alpha-titanium (P6<sub>3</sub>/mmc), (10-10) in-plane biaxial strain of +0.5%
functional: GFN1-xTB (tight binding)
strain energy: 1.242 meV atom⁻¹
average in-plane normal stress (+ tensile, − compressive): 1.173 GPa

Ni<sub>2</sub>AuIn (P4/mmm)
functional: r2SCAN-L
remark: doubtful
mean carrier speed at the Fermi energy: 3.704 10⁵ m/s

YAl<sub>2</sub>ScO<sub>6</sub> (P1)
functional: DFT-PBEsol
static relative permittivity: 18.0

HfRu2P2 (I4/mmm)
functional: DFT-PBEsol
lowest zone-center optical phonon frequency (negative if imaginary): 78.90 cm^-1

CaGaAlSe<sub>2</sub>S<sub>2</sub> (P2<sub>1</sub>)
functional: DFT (LDA)
average electron effective mass: 0.46 m_0

Ni<sub>3</sub>Zn (Pm-3m), same cell size and shape as Ni<sub>3</sub>Al
functional: DFT-HSE06
average DOS within approximately ±0.2 eV of the Fermi level: 0.414 states/eV per atom
near-E<sub>F</sub> spin polarization: -57.48 %
max. atomic spin moment m<sub>s</sub>: 0.585 Bohr magnetons

Mg<sub>2</sub>HgZnTe<sub>3</sub>Se (Pm)
functional: DFT-r2SCAN
V/N: 31.0 Å3/atom

La<sub>2</sub>NiZn (Fm-3m)
functional: PET-OMat-S (machine-learned potential)
V/N: 24.4 Å3/atom

InGa5Se5S (Cm), at 3 GPa
functional: rVV10
remark: without LO-TO splitting
highest phonon wavenumber at q = 0 (without LO–TO splitting): 318 cm^-1

Mg<sub>3</sub>BeC<sub>8</sub> (Immm)
functional: r2SCAN+rVV10
formation energy: 0.45 eV/atom

RuGa<sub>3</sub> (P4<sub>2</sub>/mnm)
functional: PET-OMat-S+D3(BJ) (machine-learned potential)
formation energy: -0.33 eV/atom

CaAlAg<sub>4</sub> (F-43m)
functional: MACE-MPA-0 (machine-learned potential)
V/N: 20.7 Å3/atom

Y<sub>2</sub>ScPt<sub>6</sub>Pd<sub>3</sub> (C2/m)
functional: HISS
theoretical band gap E<sub>g</sub>: 0.00 eV

Ni2GeSi (Pmn21)
functional: PET-OMat-S (machine-learned potential)
V/N: 12.9 Å3/atom

BaSrPdPtH8 (Cm)
functional: DFT-r2SCAN
formation energy: -0.55 eV/atom

La4Pd3O8 (I4/mmm), +0.8% biaxial strain in the (001) plane
functional: DFT-PBEsol
average DOS within approximately ±0.4 eV of the Fermi level: 0.152 states/eV per atom
strain energy: 2.342 meV atom⁻¹
average in-plane normal stress (+ tensile, − compressive): 3.261 GPa

MgSnSe<sub>2</sub> (R-3m)
functional: DFT-PBEsol
formation energy: -0.80 eV/atom

In<sub>4</sub>S<sub>4</sub>TeSe (Imm2), +4.5% [010]/[001] shear strain
functional: DFT-PBEsol
strain energy: 2.366 meV atom⁻¹
shear stress τ: 0.547 GPa

Pb<sub>3</sub>ZnS<sub>3</sub>Te (R3m)
functional: DFT-r2SCAN
remark: without LO-TO splitting
highest phonon wavenumber at q = 0 (without LO–TO splitting): 297 cm^-1

Ga<sub>3</sub>AlAsSb<sub>3</sub> (Cm)
functional: r2SCAN+D3(BJ)
remark: doubtful: it includes the strain energy of another functional's geometry
formation energy: -0.26 eV/atom

SrBaAsCl (R3m)
functional: PET-OMat-S (machine-learned potential)
arithmetic mean of the Voigt and Reuss shear moduli: 13.91 GPa
VRH-averaged elastic modulus E: 35.35 GPa
elastic modulus C<sub>11</sub>: 51.03 GPa
elastic modulus C<sub>12</sub>: 18.42 GPa
elastic modulus C<sub>13</sub>: 14.88 GPa
elastic modulus C<sub>33</sub>: 36.45 GPa

PdPtAgGa (I4/mmm), +2% biaxial strain in the (001) plane
functional: vdW-DF-cx
theoretical band gap E<sub>g</sub>: 0.00 eV

AuCu<sub>5</sub>Ga<sub>2</sub> (I4/mmm)
functional: MACE-MPA-0 (machine-learned potential)
arithmetic mean of the Voigt and Reuss shear moduli: 39.50 GPa
VRH-averaged elastic modulus E: 107.5 GPa
elastic modulus C<sub>11</sub>: 185.9 GPa
elastic modulus C<sub>12</sub>: 86.58 GPa
elastic modulus C<sub>13</sub>: 114.9 GPa
elastic modulus C<sub>33</sub>: 149.6 GPa

RbNiSbF<sub>6</sub> (P3)
functional: PBEsol0
V/N: 17.0 Å3/atom

BaLaIr<sub>2</sub>Ge<sub>6</sub> (Amm2)
functional: DFT-HSE06
theoretical band gap E<sub>g</sub>: 0.00 eV

W2Ni6MgZn3 (I4mm)
functional: DFT-r2SCAN
average DOS within approximately ±0.4 eV of the Fermi level: 0.510 states/eV per atom
Γ-point frequency of the computational cell's topmost phonon branch: 338.9 cm^-1
ΔE<sub>mix</sub> vs. P4/mmm WNi<sub>3</sub>Zn<sub>2</sub> and P4/mmm WNi<sub>3</sub>Mg<sub>2</sub>: -9.031 meV atom⁻¹

Na<sub>2</sub>Li<sub>4</sub>PSb (Pmm2)
functional: PET-MAD-S 1.6 (machine-learned potential)
B<sub>0</sub>: 24 GPa

LuScIn<sub>2</sub>N<sub>4</sub> (P2/m)
functional: DSH
theoretical min. direct gap: 3.200 eV

TaMo<sub>2</sub>WN<sub>4</sub> (Amm2)
functional: rMS-RPBEl
average DOS within approximately ±0.4 eV of the Fermi level: 0.423 states/eV per atom
ΔE<sub>mix</sub> vs. P-6m2 Mo<sub>3</sub>WN<sub>4</sub> and P-6m2 Ta<sub>3</sub>WN<sub>4</sub>: -7.418 meV atom⁻¹

TiAlGe (P-62m)
functional: PET-OMat-S (machine-learned potential)
formation energy: -0.32 eV/atom

Pb<sub>3</sub>CdSSe<sub>3</sub> (Cm)
functional: DFT-r2SCAN
lowest zone-center optical phonon frequency (negative if imaginary): 43.57 cm^-1

Y<sub>4</sub>In<sub>2</sub>O<sub>9</sub> (Cm)
functional: DFT-r2SCAN
V/N: 13.3 Å3/atom